DFT results

According to rSCAN, Hf3Ti3AuAl2 [Amm2] has a DOS(EF) of 0.789 states/eV per atom. According to r²SCAN+D3(BJ), BaSnO2Te [P4/mmm] has a DOS(EF) of 0.226 states/eV per atom. At the GGA-PBE level, Sr2ZrVO6 [P4/mmm] (+4.5% biaxial strain in the (001) plane) shows a DOS(EF) of 0.287 states/eV per atom, a spin polarization ratio near the Fermi energy of 100 %, a largest local spin magnetic moment μ_spin of 0.807 μB, an E(ε) − E(0) of 49.25 meV atom⁻¹ and a mean biaxial stress (tension positive) of 12.32 GPa. At the GGA-PBEsol level, TaWAl [P-6m2, hexagonal] shows a DOS(EF) of 0.617 states/eV per atom and a Fermi-surface average of vF of 4.933 10⁵ m/s. At the LDA+U level, GdCu5 [P6/mmm, hexagonal] ((0001) in-plane biaxial strain of +2%, no out-of-plane cell relaxation) shows a DOS(EF) of 0.622 states/eV per atom and a spin polarization ratio near the Fermi energy of 14.51 %. According to GGA-PBEsol, Ti3Pd [Pm-3m, cubic] (remark: doubtful) has a DOS(EF) of 1.534 states/eV per atom and a Fermi-surface average of vF of 2.313 10⁵ m/s. According to revPBE, Ni3Sn-type Mg3Cd (remark: doubtful: the k-mesh, or the interpolation on it, may be too coarse) has a DOS(EF) of 0.379 states/eV per atom. At the GGA-PBE level, PtRu2GaAl2 [Cmmm, orthorhombic] shows a DOS(EF) of 0.219 states/eV per atom.